Computed values

Q: What does detailed balance with unit sticking on r²SCAN+rVV10//rev-vdW-DF2 give for MoF5/Mo5Si3(110) (Si-terminated) (remark: the same calculation in rev-vdW-DF2 missed its lab check on binding energies; some starts fell apart, so it may be short-lived)?
A: The log10 of the thermal desorption rate constant k_des in s⁻¹ at 200 °C is -10.6, the log10 of the thermal desorption rate constant k_des in s⁻¹ at 300 °C is -5.5 and the log10 of the thermal desorption rate constant k_des in s⁻¹ at 400 °C is -1.9.

Q: What does LAK on r²SCAN geometries give for an In atom (neighbours O at 2.03, 2.12 and 2.21 Å; nearest metal Ga at 3.00 Å; 3.94 Å from the defect) with the most spin in its sphere at an O vacancy holding one H (charge 0; as H on metal; the missing O was bonded to 3 In and 1 Zn; nearest metals In at 2.1 Å, Zn at 2.3 Å, In at 2.5 Å, In at 2.8 Å and Ga at 3.0 Å) in am-InGaZnO4 (remark: a learned potential made the glass; this form is never the stable one in HSE06)?
A: The s-orbital spin population in the atom's PAW sphere is 0.214 electrons, the p-electron spin moment of the atom within its PAW sphere is 0.100 electrons and the atomic d spin population ρ_d within the PAW radius is -0.008 electrons.

Q: What does DFT-LDA give for polar orthorhombic (Pca21) ZrO2 with Gd on 6.25% of the cation sites, Sc on 6.25% of the cation sites and compensating vacancies on 3.12% of the O sites (stress-free, one quasi-random Zr28Gd2Sc2O62 cell, single domain, axis 1 the long one and 3 along the polarization as counted from fluorite) (remark: not checked against measurements; a more distorted form of the stress-free polar phase is lower)?
A: The elastic tensor component C44 is 68 GPa, the elastic tensor component C55 is 67 GPa and the elastic tensor component C66 is 96 GPa.

Task: estimate the LAK on r²SCAN geometries result for an In atom (neighbours O at 2.16, 2.19, 2.21, 2.21, 2.25 and 2.31 Å; nearest metal Zn at 3.04 Å; 4.95 Å from the defect) at an O vacancy holding one H (charge 0; as H on metal; the missing O was bonded to 1 In and 3 Zn; nearest metals Zn at 1.7 Å, In at 1.9 Å, Zn at 2.1 Å, Zn at 2.6 Å and Zn at 3.5 Å) in amorphous 1:1:2 indium-gallium-zinc oxide (remark: a learned potential made the glass; it may ionize in a larger cell; this form is never the stable one in HSE06).
Answer: s-orbital spin population in the atom's PAW sphere 0.005 electrons, p-electron spin moment of the atom within its PAW sphere 0.002 electrons and atomic d spin population ρ_d within the PAW radius 0.001 electrons

Q: What does r²SCAN with HSE06 band edges give for the point defect Zn_i in α-silicon nitride (remark: a lower state may be missing; the guest may have taken a host atom's site; a further charge may be stable; the carriers may be the host's own; a charge may not be stable)?
A: The lowest thermodynamically stable charge state is -4 e.

Task: estimate the PBEsol + Boltzmann transport with a constant relaxation time result for Ba2Pd5Ge4 [Cmce] (r2SCAN structure, axes c < a < b) (remark: the same calculation in r2SCAN missed its lab check on Hall coefficients for a constant mean free path; so anisotropic that a polycrystal's value can lie far from the mean).
Answer: ordinary low-field Hall coefficient R_H for B ∥ a at 295 K (negative for electrons) -2.13 ×10⁻¹⁰ m³/C, initial slope dρ_H/dB of the ordinary Hall resistivity for B ∥ b at 295 K (negative if electron-like) 7.74 ×10⁻¹⁰ m³/C, ordinary Hall resistivity per unit field ρ_H/B at 295 K for weak B along c (negative for electron-like conduction) 8.89 ×10⁻¹⁰ m³/C and ordinary ⟨R_H⟩ (295 K, B → 0, orientation average) 4.83 ×10⁻¹⁰ m³/C

Q: What does r²SCAN-D4//ωB97X-D3(BJ) give for the electron-induced dipolar dissociation of gaseous AsCl2(SH) into Cl⁻ and AsCl(SH)⁺ (remark: not checked against measurements)?
A: The thermochemical threshold at 0 K is 7.55 eV.

Task: estimate the r2SCAN meta-GGA result for an O vacancy near the interface of amorphous Al2O3 on amorphous InGa3Zn2O8 (0.4 Å into the amorphous Al2O3 from interface 2, at a site bonded to 2 Al + 1 Ga + 1 In, Fermi level at the VBM of amorphous InGa3Zn2O8, against O2 molecules) (remark: one site in one model; includes a wider rearrangement of the stack; not converged with the cell's size; a lower structure may be missing; not checked against measurements).
Answer: formation energy of the +2 charge state 0.50 eV

Q: What does DFT (PBEsol) give for wurtzite Al0.67Sc0.33N containing 4.17 at.% indium relative to total cations (0 GPa, Al30Sc16In2N48 quasirandom supercell, single configuration) (remark: the same calculation in r2SCAN+rVV10 missed its lab check)?
A: The ordinary component of the high-frequency dielectric tensor, E ⊥ c is 5.49 and the electronic contribution-only relative permittivity ε_∞,33, 3 ∥ c is 5.82.

Q: What does r2SCAN meta-GGA give for the point defect C_i in 4H-silicon carbide [P63mc] (4H polytype, charge -2, C1 symmetry, local vibrational mode: the highest of 2, an asymmetric C-C-Si stretch)?
A: The proportion of the vibrational mode's kinetic energy localised on the carbon of the defect is 0.65, the fractional contribution to the mode kinetic energy from one C neighbor 1.47 Å from the defect's C is 0.28, the fractional contribution to the mode kinetic energy from a Si neighbour 1.70 Å away from the C of the defect is 0.05 and the inclination to the c axis of the motion of the carbon atom in the defect is 67 deg.

Q: What does r²SCAN+rVV10 give for a 5-layer stack of WS2 in AbA CaC AbA BcB CaC stacking (stacking sequence read from the bottom up, capital letters denote anions) (remark: not checked against measurements)?
A: The atom-averaged electrostatic potential of layer 5 minus that of layer 4 (counting from the bottom) is -60.9 mV and the electron transfer into layer 5 from the underlying layer 4 is 1.71 ×10¹² cm⁻².

Q: What does r²SCAN+rVV10 give for the reaction OH* + CF3C2H4SH → C3H4F3S* + H2O on methylated amorphous SiO2 (a model of SiOCH), with 2.8 Si-CH3 and 1.4 OH per nm² (1.45 nm² cell) (remark: this method missed its lab check on barriers; one patch of a glass that a learned potential made; the slab may have a lower form)?
A: The surface reaction barrier starting from the adsorbed state is 1.67 eV and the energy of the transition state with respect to the separated reactants is 0.93 eV.

Q: What does r²SCAN-D4//ωB97X-D3(BJ) give for the gas-phase electron-impact dissociative ionization HfCl3(NC4H8) + e⁻ → Cl⁺ + HfCl2(NC4H8) + 2e⁻ (ligand: pyrrolidino) (remark: not checked against measurements)?
A: The thermochemical threshold at 0 K is 18.33 eV.

Task: estimate the r²SCAN-D4//ωB97X-D3(BJ) result for the gas-phase dissociative ionization e⁻ + IrCp(chd) → IrCp⁺ + chd + 2 e⁻ (chd: 1,3-cyclohexadiene) (remark: not checked against measurements).
Answer: thermochemical threshold at 0 K 11.42 eV

Task: estimate the PBE0-D3(BJ)//ωB97X-D3(BJ) result for the gas-phase dissociative ionization e⁻ + GaMe2(nPr) → GaMe2⁺ + nPr + 2 e⁻ (remark: not checked against measurements).
Answer: thermochemical threshold at 0 K 8.84 eV

Q: What does ωB97M-V//r²SCAN+rVV10 give for the reaction SiH4(g) + H* → SiH3* + H2(g) (exchange with a surface group; the molecule's Si atom gives one of its own H atoms to the leaving group, and takes the surface's) at a surface Ge atom on hydrogen-covered germanium (111) surface (1.25 nm² slab cell) (remark: not checked against measurements)?
A: The barrier height referenced to the adsorbed state is 2.52 eV, the E_TS − E(separated reactants) is 2.34 eV, the reverse activation energy from the adsorbed products is 2.63 eV and the maximum uphill energy along the full pathway through desorption, from any state to any later one is 2.52 eV.

Task: estimate the transition-state theory on rev-vdW-DF2//r²SCAN+rVV10 result for the reaction Mo(CO)6 → Mo(CO)5* + CO* at a full inhibitor layer of acetic acid (bound by AcOH → C2H3O2* + ½ H2; 7.4 per nm²) on pristine W(110) (1.48 nm² supercell, gas pressure 10 Pa) (remark: not checked against measurements; a structure isn't fully relaxed; from a constrained structure, not a true saddle; the final products' energy is unknown; the inhibitors move aside, over an unknown barrier; with estimated vibrations).
Answer: log10 of the net rate per site in s⁻¹ at 150 °C, for this reaction in the absence of competing ones -74.1, log10 of the net rate per site in s⁻¹ at 250 °C, for this reaction in the absence of competing ones -60.4 and log10 of the net rate per site in s⁻¹ at 350 °C, for this reaction in the absence of competing ones -51.1

Q: What does ωB97M-V//r²SCAN+rVV10 give for the reaction Ga(hfac)* + F* + Hhfac(g) → Ga(hfac)2* + HF(g) at a top Ga atom (originally bonded to 5 F) on amorphous GaF3 (a-GaF3) (lateral cell area of 1.39 nm²) (remark: not checked against measurements; crowded by its periodic images; one site of one small amorphous model)?
A: The ΔE_uptake of the ligand is -0.03 eV.

Task: estimate the optB88-vdW//r²SCAN+rVV10 result for tetrakis(dimethylamido)hafnium adsorbed on a full inhibitor layer of ethanol (bound by EtOH + OH* → C2H5O* + H2O; 5.6 per nm²), less one molecule per cell, on Cu2O(100) with 5.6 bridging OH per nm² (a model of copper's native oxide) (1.43 nm² cell) (remark: not checked against measurements).
Answer: ΔE_ads for the molecularly adsorbed state (negative = stable) -0.86 eV

Q: What does rev-vdW-DF2//r²SCAN+rVV10 give for the reaction F* + SiF3* → SiF4 (ligand's removal by a reducing agent's fragment; following SiF4 → SiF3* + F*; the grafted Si is bonded to three Mo of the surface) on pristine Mo(110) surface (1.12 nm² slab cell) (remark: not checked against measurements; a higher saddle may lie on the way)?
A: The activation energy E_a is 0.68 eV, the reverse activation energy from the adsorbed products is 0.15 eV and the maximum uphill energy along the full pathway through desorption, from any state to any later one is 1.21 eV.

Task: estimate the r2SCAN meta-GGA result for antipolar orthorhombic (Pbca) HfO2 with Y on 12.5% of the cation sites and F on 6.25% of the anion sites (stress-free, one quasi-random Hf28Y4O60F4 cell) (remark: not checked against measurements).
Answer: shortest lattice parameter of the pseudocubic cell 5.061 Å, intermediate pseudocubic lattice parameter 5.120 Å and maximum pseudocubic lattice parameter 5.259 Å

Task: estimate the DFT (PBEsol) result for tetragonal (P42/nmc) Hf0.5Zr0.5O2 with Al on 3.12% of the cation sites, Sc on 3.12% of the cation sites and compensating vacancies on 1.56% of the O sites (stress-free, one quasi-random Hf15Zr15AlScO63 cell) (remark: the same calculation in r2SCAN+rVV10 missed its lab check; the tetragonal cell is distorted, and is tetragonal only on average).
Answer: mean static relative permittivity at constant strain 37.3, lowest principal low-frequency permittivity at constant strain, electronic plus ionic 21.5, median principal value of the static relative permittivity tensor, constant strain 37.8 and largest eigenvalue of the static dielectric tensor at fixed strain 52.6

Task: estimate the BEEF-vdW on rescaled rev-vdW-DF2 geometries result for one chlorine atom incorporated on the cobalt sublattice of CoSi2 at 1.9 Å below the Co/Si-terminated (110) face (remark: the same calculation in rev-vdW-DF2 missed its lab check on pure metals; metastable, as the impurity lies over 1 eV lower away from the site).
Answer: E_sub (Cl from HCl(g) − ½ H2(g), Co to FM bulk Co) 3.87 eV and segregation energy relative to the equivalent site 3.8 Å below the surface (negative if this site is favored) -0.18 eV

Q: What does PBE0-D3(BJ) give for gaseous [Sn(NH2)2]2?
A: The shortest Sn-N bond length (center to ligand) is 2.069 Å, the d_max(Sn-N), center to ligand is 2.251 Å, the IAO charge on the central Sn is 0.71 e, the Bader charge of the central Sn atom is 1.15 e and the spacing between the two central atoms is 3.486 Å.

Task: estimate the transition-state theory on HSE06-D3(BJ)//r²SCAN+rVV10 result for bis(ethylcyclopentadienyl)ruthenium adsorbed on a full inhibitor layer of 3-hexyne (bound by hexyne + H* → C6H11*; 2.5 per nm²), less one molecule per cell, on non-crystalline HfO2 with 6.7 surface OH groups per square nanometer (1.19 nm² supercell, gas pressure 10 Pa) (remark: not checked against measurements; crowded by its periodic images; one patch of a glass that a learned potential made; with estimated vibrations).
Answer: log10(equilibrium coverage) of the molecularly adsorbed species at 250 °C, as a fraction of sites and with reactions neglected -4.3

Q: What does LAK give for GeP3 (germanium triphosphide) [R-3m] (r²SCAN geometry)?
A: The specific Sharvin conductance, (0001) plane is 0.400 ×10¹⁵ S/m², the specific Sharvin conductance, (10-10) plane is 0.280 ×10¹⁵ S/m², the specific Sharvin conductance, (11-20) plane is 0.290 ×10¹⁵ S/m² and the specific Sharvin conductance, (10-11) plane is 0.321 ×10¹⁵ S/m².

Q: What does r²SCAN+rVV10 give for the etch step *ReCl3 + *Cl → ReCl4(g) (the Re is an adatom, and takes Cl from the terrace) on Re(0001) with its terrace covered by 3.8 Cl per nm² (lateral cell area of 1.05 nm²) (remark: not checked against measurements; a higher saddle may lie on the way; the open-shell product is less sure; the path was followed in a higher electronic state)?
A: The effective activation energy E_a,eff (largest uphill climb from any state to a later one, desorption included) is 5.66 eV.

Q: What does scalar-relativistic r²SCAN give for an isolated pair of neutral Si and Cs atoms (lowest electronic state found, spin-unrestricted)?
A: The S² expectation value at an internuclear distance of 0.25 Å is 3.75, the S² expectation value at an internuclear distance of 0.3 Å is 3.75, the S² expectation value at an internuclear distance of 0.35 Å is 3.76, the S² expectation value at an internuclear distance of 0.4 Å is 0.78, the S² expectation value at an internuclear distance of 0.45 Å is 0.77 and the S² expectation value at an internuclear distance of 0.5 Å is 3.76.

Q: What does transition-state theory on rev-vdW-DF2//r²SCAN+rVV10 (no better than guessing on published processes) give for the initial uptake of HfCl4 after the inhibitor butylphosphonic acid (100 Pa; a full layer wherever it stays) on bare Ru(0001) versus amorphous HfO2 with 6.7 OH per nm² (precursor at 10 Pa) (remark: this method missed its lab check on sticking probabilities; first steps on ideal surfaces, not a film's selectivity; one patch of a glass that a learned potential made; this approach missed its lab check on selectivity; uptake on HfO2 may be too high; uptake on Ru(0001) is rough)?
A: The log10 of the Ru(0001)/HfO2 uptake rate ratio at 150 °C is -21.0 and the log10 of the Ru(0001)/HfO2 uptake rate ratio at 250 °C is -16.9.

Q: What does optB88-vdW//rev-vdW-DF2 give for CNH/Al3Ta(110) (Al-terminated) (remark: the same calculation in rev-vdW-DF2 missed its lab check)?
A: The ΔE_f (vs. CH4(g), NH3(g), H2(g)) is 2.24 eV.

Task: estimate the r²SCAN+rVV10 result for a free-standing (101) slab of tetragonal (P42/nmc) Hf0.5Zr0.5O2 with 8 cation layers (indexed on a 3.6 × 3.6 × 5.2 Å cell, Hf and Zr in alternate planes, in-plane lattice relaxed, with areas as cut, bare) (remark: not checked against measurements).
Answer: interlayer spacing between cation layers 1 and 2 (numbered from the surface with the higher vacuum level) 2.974 Å, interlayer spacing between cation layers 2 and 3 (numbered from the surface with the higher vacuum level) 3.040 Å, interlayer spacing between cation layers 3 and 4 (numbered from the surface with the higher vacuum level) 3.061 Å, interlayer spacing between cation layers 4 and 5 (numbered from the surface with the higher vacuum level) 3.067 Å, interlayer spacing between cation layers 5 and 6 (numbered from the surface with the higher vacuum level) 3.061 Å and interlayer spacing between cation layers 6 and 7 (numbered from the surface with the higher vacuum level) 3.043 Å

Task: estimate the DFT-LDA result for TiO2 in the rutile structure with Al on 2 of the Ti sites and 1 O site left vacant in 8 formula units (lowest arrangement found, (100) film clamped to the lattice of RuO2, space group Cm, the ideal rutile cell's axes, single domain at 0 K and fixed strain) (remark: the same calculation in r2SCAN+rVV10 missed its lab check; functionals give different space groups; the cell is polar, so this may be a frozen ferroelectric's response; undoped rutile TiO2 comes out much too soft).
Answer: average static dielectric constant 46.7, out-of-plane static dielectric constant 33.0, static κ along the a axis 33.0, zero-frequency dielectric constant for E ∥ b 33.0 and zero-frequency relative permittivity for E ∥ c 74.0